ordered Zr₀.₅Ti₀.₅Te₁.₂₅Se₀.₇₅, free-standing 2D crystal; PBEsol; energy of mixing from ZrTiSe4 and ZrTiTe4 as such sheets: 4.746 meV/atom